nickel monoxide in Fm-3m (temperature: 300, mass of: O, mass: 4.0) was studied in Boltzmann equation in the hybrid HSE06, with O's mass set to 4, where its phonon ⟨Γ/ω⟩ at 300 K (HSE06, BTE, modified mass for one element) equals 1.13 %, its proportion of lattice thermal conductivity due to interband phonon tunnelling at 300 K (Boltzmann transport, HSE06, modified mass for one element) equals 0.18 %, its relative contribution of four-phonon processes to the scattering of heat-carrying modes at 300 K, from the HSE06 Boltzmann transport equation with the atomic mass of one element modified equals 9.9 % and its Λ50% of κL accumulation (300 K, BTE, HSE06, one element's mass changed) equals 163.1 nm.

Within Boltzmann equation in the hybrid HSE06, with Au's mass set to 63.5, CuAu2O4 in I41/a (temperature: 300, mass of: Au, mass: 63.5) is found to have a phonon ⟨Γ/ω⟩ at 300 K (HSE06, BTE, modified mass for one element) of 0.94 %, a proportion of lattice thermal conductivity due to interband phonon tunnelling at 300 K (Boltzmann transport, HSE06, modified mass for one element) of 0.62 %, a relative contribution of four-phonon processes to the scattering of heat-carrying modes at 300 K, from the HSE06 Boltzmann transport equation with the atomic mass of one element modified of 7.8 % and a Λ50% of κL accumulation (300 K, BTE, HSE06, one element's mass changed) of 73.4 nm.

CrRhF6 in R-3 (temperature: 300, mass of: Rh, mass: 27.0) was studied in Boltzmann equation in the hybrid HSE06, with Rh's mass set to 27, where its phonon ⟨Γ/ω⟩ at 300 K (HSE06, BTE, modified mass for one element) equals 1.19 %, its proportion of lattice thermal conductivity due to interband phonon tunnelling at 300 K (Boltzmann transport, HSE06, modified mass for one element) equals 1.91 %, its relative contribution of four-phonon processes to the scattering of heat-carrying modes at 300 K, from the HSE06 Boltzmann transport equation with the atomic mass of one element modified equals 7.7 % and its Λ50% of κL accumulation (300 K, BTE, HSE06, one element's mass changed) equals 42.9 nm.

Li2NiGeO4 in C2/m (temperature: 300, mass of: Li, mass: 63.5) was studied in Boltzmann equation in the hybrid HSE06, with Li's mass set to 63.5, where its phonon ⟨Γ/ω⟩ at 300 K (HSE06, BTE, modified mass for one element) equals 2.67 %, its proportion of lattice thermal conductivity due to interband phonon tunnelling at 300 K (Boltzmann transport, HSE06, modified mass for one element) equals 7.03 %, its relative contribution of four-phonon processes to the scattering of heat-carrying modes at 300 K, from the HSE06 Boltzmann transport equation with the atomic mass of one element modified equals 19.2 % and its Λ50% of κL accumulation (300 K, BTE, HSE06, one element's mass changed) equals 5.5 nm.